[vdW-DF-cx] PdV₂Si₂ [P4/mbm], -2.25% biaxial strain in the (001) plane: DOS near E_F (about ±0.2 eV) = 0.844 states/eV per atom
[r2SCAN+D3(BJ)] PtTaTe₄ [P2/m]: DOS near E_F (about ±0.2 eV) = 0.559 states/eV per atom
[vdW-DF-cx] SrPdCuGe2 [I-4m2]: DOS near E_F (about ±0.2 eV) = 0.477 states/eV per atom
[GGA-PBEsol] Ga₂Pu [P6/mmm], +2.25% biaxial strain in the (11-20) plane, other dimensions held: DOS near E_F (about ±0.2 eV) = 2.074 states/eV per atom, average Fermi velocity = 1.379 10⁵ m/s, spin polarization ratio near the Fermi energy = 70.33 %, maximum spin magnetic moment on a single atom = 5.261 μB, elastic strain energy = 9.236 meV/atom, mean in-plane stress (negative in compression) = 3.667 GPa
[revTPSS] Ni₄Y₂MgSi₃ [P4̄m2], +1.5% biaxial strain in the (110) plane, other dimensions held: DOS near E_F (about ±0.2 eV) = 0.683 states/eV per atom
[LAK] Cu₂YMg [P6₃/mmc], at 10 GPa: DOS near E_F (about ±0.2 eV) = 0.665 states/eV per atom
[r²SCAN] VTi2S2Se4 [P3m1]: DOS near E_F (about ±0.2 eV) = 0.126 states/eV per atom, spin polarization ratio near the Fermi energy = 49.64 %, maximum spin magnetic moment on a single atom = 1.188 μB
[HSE] Al₃Ag₂Sr [P6/mmm]: DOS near E_F (about ±0.2 eV) = 0.208 states/eV per atom
[GGA-PBEsol] TiPtCo₂Si₂ [P4̄m2]: DOS near E_F (about ±0.2 eV) = 1.106 states/eV per atom
[LDA] Ga₄SbBi₃ [P4̄3m]: DOS near E_F (about ±0.2 eV) = 0.061 states/eV per atom
[r2SCAN+rVV10] HfTe₂ [P6₃mc]: DOS near E_F (about ±0.2 eV) = 0.193 states/eV per atom
[HISS] Pt₂WSe₃Te₃ [Cm], at 4 GPa: DOS near E_F (about ±0.2 eV) = 0.379 states/eV per atom
[LDA] CuAg [R3̄m]: DOS near E_F (about ±0.2 eV) = 0.290 states/eV per atom, average Fermi velocity = 12.11 10⁵ m/s
[LDA] TiPbS₃ [Pm3̄m]: DOS near E_F (about ±0.2 eV) = 0.326 states/eV per atom
[WC] ZrAgGe [I4/mmm]: DOS near E_F (about ±0.2 eV) = 0.283 states/eV per atom
[r²SCAN] Sc3Rh2Ag3 [P-62m], on the lattice of Sc3Co2Ag3: DOS near E_F (about ±0.2 eV) = 0.519 states/eV per atom